First-principles data

SiHMe3 adsorbed on bare anatase TiO2(101), associative (non-dissociative) adsorption at 0.86 nm⁻² / ωB97M-V//r2SCAN+rVV10 (remark: not checked against measurements) / adsorption energy (negative if bound) -0.74 eV
O diffusion along the Σ3 (110) twist grain boundary in bcc Mo / PBEsol (remark: the same calculation in r2SCAN missed its lab check; the saddle lies below the minimum in this method, so it's no true barrier) / activation energy in the easiest direction minus the bulk's 1.01 eV / activation energy in the easiest direction minus the bulk's, plus the segregation energy -0.47 eV
Si(100)-(2×1), with one H on each dimer atom, bis(cyclopentadienyl)dihydridomolybdenum adsorbed, 1.18 nm² cell / transition-state theory on rev-vdW-DF2//r2SCAN+rVV10 (remark: not checked against measurements) / log10 of the rate constant of molecular desorption in s⁻¹ (150 °C) 12.5
SiO2 on Si0.75Ge0.25(001) strained to Si, Si atom (bonded to 1 O at 1.66 Å and 3 Si at 2.36 to 2.42 Å; 4.9 Å from the defect's centre; 0.7 Å into the Si0.75Ge0.25 from the interface) at interstitial H (charge +1; 1.0 Å into the amorphous SiO2 from the interface) in a stack / HSE06 (remark: one small model of the interface; the alloy is an ordered stand-in) / intrinsic-atomic-orbital (IAO) charge of Si (ground state) 0.59 e